Q: What does HSE06+D3 give for ICl$_3$ (Pnma)?
A: The calculated band gap is 2.6 eV.

Q: What does r2SCAN+rVV10 give for Te$_3$Se$_4$ (R-3m)?
A: The density is 6.41 g/cm³, the energy above competing phases is 134 meV/atom, the cohesive energy is 2.50 eV/atom and the states at Fermi level is 0.60 per eV per atom.

Q: What does hybrid DFT (HSE06) give for MoB$_2$Te$_4$ (P-6m2)?
A: The calculated least direct gap is 1.51 eV.

Task: estimate the G0W0@r2SCAN, with spin-orbit coupling where it matters, at 300 K result for ZnGa4Sb4Te (P1) (start: r²SCAN, carriers: electrons).
Answer: density-of-states mass of the electrons by G0W0 0.05 mₑ